crystal  space group  system  theory  remark  result
MoReS4  C2/m  -  r2SCAN+rVV10  doubtful: it includes the strain energy of another functional's geometry  formation energy -0.73 eV atom⁻¹
InGaAsSb  R3m, No. 160  substitutional tin impurity at the arsenic site, doped with 25% tin  DFT (PBE)  -  a 4.432 Å; unit-cell parameter c 21.67 Å; mean dopant–neighbour distance over the 4 closest atoms 2.735 Å; lattice volume change on a per-atom basis 3.000 %
Li3SrGaTe4  P-43m  Hg substituting for Ga, 1 in 4  DFT (PBEsol)  -  a 6.569 Å; mean dopant–neighbour distance over the 4 closest atoms 2.843 Å; lattice volume change on a per-atom basis 2.237 %
(100)-oriented orthorhombic MgGeN2 surface  Pna2_1, No. 33  film 13.8 angstroms in thickness  MACE-MPA-0+D3(BJ) (machine-learned potential)  -  surface formation energy 2.11 J/m2
PbCdSeTe  R3m, No. 160  +3% biaxial strain in the (0001) plane, indexed on the ordered cell  DFT (PBEsol)  -  a 4.401 Å; unit-cell parameter c 20.18 Å
(11-20)-oriented ZnGeN2 surface  R3m, No. 160  film 4.8 angstroms in thickness  DFT (PBE)  -  ionization potential (IP) 5.63 eV
InGaAlN3  P3m1  (11-20) surface, 6.6 Å film  HSE06@PBE  -  electron affinity (EA) 4.18 eV
GaAl2Sb3  Imm2  -  HSE06@PBE  -  calculated band gap 1.34 eV
Mg2SnZnO4  P4/mmm, No. 123  -  MACE-MPA-0 (machine-learned potential)  doubtful: the cell and its end members may not have kept one structure  ΔE_mix vs. Pm-3m Mg3ZnO4 and Pm-3m Sn3ZnO4 166.3 meV/atom
BN  -  2D form  DFT-LDA  -  electron affinity (EA) 1.47 eV
β-AgMgSb  -  -  revPBE  -  density of states within about 0.4 eV of the Fermi energy 0.297 states/eV per atom
(11-20)-oriented NbWMo surface  P3m1, No. 156  film 11.2 angstroms in thickness  DFT (PBEsol)  -  density of states within about 0.2 eV of the Fermi energy 0.707 states/eV per atom